DFT results

Crystal	Case	Theory	Remark	Result
gas-phase reaction AuMe3(vtms) → AuMe3 + SiMe3(vinyl)	vtms: vinyltrimethylsilane	a collision-limit estimate on CCSD(T)//PBE0-D3(BJ)	not checked against measurements; at the collision or kT/h limit	log10 k$_∞$ (s⁻¹), upper bound, 400 °C 13.1
gas-phase reaction Ti(NH2)(OMe)3 → Ti(OMe)3 + NH2	-	a collision-limit estimate on r²SCAN-D4//PBE0-D3(BJ)	not checked against measurements	log10 k$_∞$ (s⁻¹), upper bound, 200 °C -17.9; log10 k$_∞$ (s⁻¹), upper bound, 300 °C -11.4; log10 k$_∞$ (s⁻¹), upper bound, 400 °C -6.8
gas-phase reaction SbCl2I → SbCl2 + I	-	a collision-limit estimate on CCSD(T)//PBE0-D3(BJ)	not checked against measurements	log10 k$_∞$ (s⁻¹), upper bound, 200 °C -6.4; log10 k$_∞$ (s⁻¹), upper bound, 300 °C -2.5; log10 k$_∞$ (s⁻¹), upper bound, 400 °C 0.3
gas-phase reaction SnMe3(OMe) → SnMe3 + OMe	-	a collision-limit estimate on CCSD(T)//PBE0-D3(BJ)	not checked against measurements	log10 k$_∞$ (s⁻¹), upper bound, 200 °C -20.3; log10 k$_∞$ (s⁻¹), upper bound, 300 °C -13.5; log10 k$_∞$ (s⁻¹), upper bound, 400 °C -8.8